{"formula": "TaCl5 on the bare titanium (0001) surface", "case": "intact molecule, surface coverage 0.84 nm^-2", "xc": "rev-vdW-DF2", "remark": "the program warned about an electronic state; at best metastable, as a reacted form is lower in r2SCAN+rVV10", "shortest bond from adsorbate Ta to surface Ti [Å]": 2.60}